Formula & Space group & System & Functional & Remark & Result \\
\hline
cubic PdSe2 & - & scandium substitutional on palladium, 1 of 8 replaced & r2SCAN & - & DOS within ~0.4 eV of EF 0.570 states/eV per atom \\
Ca2FeN2(001) & #12 & slab thickness = 5.6 Å & HSE06 & not the ground state; doubtful & work function φ 2.01 eV \\
ordered BaTa0.5Nb0.5O3 & #225 & - & HSE06 & - & calculated band gap 0.00 eV \\
FePtPdNi(11-20) & #160 & slab thickness = 8.0 Å & PET-OMat-S (machine-learned potential) & - & surface energy σ 1.95 J m-2 \\
BaAg2GeS4(001) & #23 & slab thickness = 15.9 Å & LDA & doubtful: it includes the strain energy of another functional's geometry & surface energy σ 0.44 J m-2 \\
Ca3Au2AgIn3(10-10) & #189 & slab thickness = 6.8 Å & HSE06 & doubtful: it includes the strain energy of another functional's geometry & surface energy σ 0.88 J m-2 \\
Co5Pt3Ge4 & #6 & - & r2SCAN & - & volume 13.2 A^3/atom \\
AlCu & - & film with its surfaces parallel to the (010) planes, ~8 Å thick, indexed on the ordered crystal's axes, outermost Al replaced by Ti & MS0 & - & DOS within ~0.2 eV of EF 0.763 states/eV per atom \\
ordered Ga0.75Al0.25P0.75Sb0.25(11-20) & #160 & slab thickness = 7.9 Å & PBEsol & - & calculated band gap 0.89 eV \\
ordered Hf0.8Ti0.2N(110) & #87 & slab thickness = 5.0 Å & MS-B86bl & doubtful: it includes the strain energy of another functional's geometry & surface energy σ 2.18 J m-2 \\
MgScPt(001) & #62 & slab thickness = 12.4 Å & r²SCAN+SOC & - & DOS within ~0.2 eV of EF 0.611 states/eV per atom \\
CaSnSe2 & #123 & - & MS2 & - & volume 26.4 A^3/atom \\
rock-salt InAs & #225 & neutral indium antisite on the arsenic site, 32-atom supercell & HISS & - & DOS within ~0.4 eV of EF 0.341 states/eV per atom \\
NbW4 & #12 & - & PET-OMAD-S (machine-learned potential) & - & formation energy from the elements -0.03 eV per atom \\
ZrF4(001) & #14 & slab thickness = 15.3 Å & r2SCAN & - & electron affinity 4.96 eV \\
Mg2Co3Ga(10-10) & #194 & slab thickness = 8.4 Å & r2SCAN & - & magnetic moment 0.75 μB/atom \\
FeCo2PtNi4 & #99 & neutral platinum antisite on the cobalt site, 32-atom supercell & optPBE-vdW & - & DOS within ~0.4 eV of EF 1.108 states/eV per atom; DOS spin polarization near EF -48.10 %; cell spin magnetic moment 34.01 μ_B; largest atomic spin magnetic moment 2.740 μ_B \\
ordered In0.25Ga0.75Sb & #160 & neutral gallium vacancy defect (site 6 of 6), 48 atoms per supercell, pure elements as reference & PBEsol & - & formation energy 1.57 eV \\
Ta2Ti3C5 & #166 & nitrogen substitutional on carbon (next to 6 Ti), 1 of 20 replaced & BEEF-vdW & - & DOS within ~0.4 eV of EF 0.286 states/eV per atom \\
Sc3Si & Pnma & (110) surface, 8.2 Å film & MGGAC & - & DOS within ~0.2 eV of EF 0.970 states/eV per atom \\
RuPdO4 & Cmmm & (100) surface, 9.5 Å film & r²SCAN+rVV10 & - & DOS within ~0.2 eV of EF 0.635 states/eV per atom \\
Cd4Se3Te & Pm & neutral Te-on-Cd antisite (site 3 of 4), 32-atom cell & PBEsol & doubtful: the moment doesn't fit the electron count, so bands are partly filled on this k-mesh & cell spin magnetic moment 1.39 μ_B; largest atomic spin magnetic moment 0.385 μ_B \\
ordered Hg0.5Zn0.5Se(110) & #122 & slab thickness = 6.3 Å & LDA & - & ionization potential (IP) 5.76 eV \\
CuSiO3 & #51 & arsenic substitutional on oxygen (2-fold site), 1 of 24 replaced & PBEsol & not the ground state & cell spin magnetic moment 9 μ_B; largest atomic spin magnetic moment 0.761 μ_B \\
W3MoMn8 & P3m1 & neutral W-on-Mn antisite (site 4 of 4), 36-atom cell & r²SCAN+rVV10 & - & DOS within ~0.4 eV of EF 1.167 states/eV per atom \\
Cr2Co3Ni3S8 & #22 & - & PBEsol & - & volume 16.5 A^3/atom \\
Sr2Zr3O8(110) & #12 & slab thickness = 16.9 Å & HSE06 & - & calculated band gap 5.26 eV \\
Ba3Ti2PbO9 & #164 & neutral oxygen vacancy defect (next to 1 Pb and 1 Ti), 30 atoms per supercell, pure elements as reference & HSE06 & - & formation energy 1.57 eV \\
CdIn4Sb4S & R3m & (11-20) surface, 4.5 Å film & HSE06 & - & electron affinity 3.48 eV \\
TiCoSi & #189 & silver substitutional on silicon (next to 3 Co and 6 Ti), 1 of 9 replaced & PBEsol & - & substitutional energy 3.67 eV \\
Sc3RhGa3Si2(10-10) & #189 & slab thickness = 5.7 Å & r2SCAN & - & surface energy σ 1.44 J m-2 \\
Cs3CoH6 & Fm-3m & - & HSE06 & - & calculated lowest direct bandgap 4.112 eV \\